{"formula": "Si(100)-(2×1):F with F–Si–Si–F dimers", "case": "Sn atom (in C6H18N3Sn; bonded to 3 N, and to F of the surface) of reacted Sn(NMe2)4 (split into C6H18FN3Sn (with F from the slab, with no bond to the surface) and C2H6N (on Si)), adsorbed at a surface density of 0.85 × 10¹⁴ per cm²", "xc": "r2SCAN ΔSCF on r2SCAN+rVV10 geometries", "remark": "not checked against measurements; other products may be lower", "core-level shift ΔEB of Sn 3d5/2 referenced to Sn bonded to 4 N in isolated TDMASn molecules [eV]": 1.09, "initial-state part of the Sn 3d5/2 shift (relative to Sn bonded to 4 N in gaseous Sn(NMe2)4) [eV]": 1.99, "final-state (screening) part of the Sn 3d5/2 shift (relative to Sn bonded to 4 N in gaseous Sn(NMe2)4) [eV]": -0.90}
{"formula": "clean (110) surface of InP", "case": "Sn atom (in C6H18N3Sn; bonded to 3 N) of reacted Sn(NMe2)4 (split into C6H18N3Sn (on In) and C2H6N (on P)), adsorbed at a surface density of 0.68 × 10¹⁴ per cm²", "xc": "PBEsol ΔSCF on r2SCAN+rVV10 geometries", "remark": "not checked against measurements; other products may be lower", "core-level shift ΔEB of Sn 3d5/2 referenced to Sn bonded to 4 N in isolated TDMASn molecules [eV]": -0.94}
{"formula": "(0001)-oriented wurtzite-phase ZnO, surface-hydroxylated to 5.6 bridging OH groups/nm²", "case": "Sn atom (in C3H9O3Sn; bonded to 3 O, and to 2 O of the surface) of the adsorbed product of the step O-H* + Sn(OMe)4 → O-Sn(OMe)3* + MeOH, adsorbed at a surface density of 0.92 × 10¹⁴ per cm²", "xc": "r2SCAN ΔSCF on r2SCAN+rVV10 geometries", "remark": "not checked against measurements; the slab has an unscreened polarization field; the product may have lower forms", "core-level Sn 3d5/2 binding-energy shift (relative to Sn bonded to 4 O in gaseous Sn(OMe)4) [eV]": -3.18, "initial-state part of the Sn 3d5/2 shift (relative to Sn bonded to 4 O in gaseous Sn(OMe)4) [eV]": -1.88, "final-state (screening) part of the Sn 3d5/2 shift (relative to Sn bonded to 4 O in gaseous Sn(OMe)4) [eV]": -1.30}
{"formula": "clean (-111)-oriented monoclinic ZrO2 surface", "case": "Sn atom (bonded to 4 N, and to 2 O of the surface) of intact adsorbed Sn(NMe2)4, adsorbed at a surface density of 0.75 × 10¹⁴ per cm²", "xc": "r2SCAN ΔSCF on r2SCAN+rVV10 geometries", "remark": "not checked against measurements", "core-level shift ΔEB of Sn 3d5/2 referenced to Sn bonded to 4 N in isolated TDMASn molecules [eV]": -0.56, "initial-state part of the Sn 3d5/2 shift (relative to Sn bonded to 4 N in gaseous Sn(NMe2)4) [eV]": 0.50, "final-state (screening) part of the Sn 3d5/2 shift (relative to Sn bonded to 4 N in gaseous Sn(NMe2)4) [eV]": -1.06}